formula & symmetry & case & functional & DOS near EF (about ±0.4 eV) [states/eV per atom] \\
\hline
Bi1 Cu3 S4 & No. 31 & substitutional Sn on the Bi site (Sn_Bi), substituted fraction x = 1/4 & HSE06 hybrid DFT & 0.430 \\
Au6 Ba1 Si8 & No. 148 & neutral native Si interstitial (Si_i), 30-atom supercell & r2SCAN meta-GGA & 0.295 \\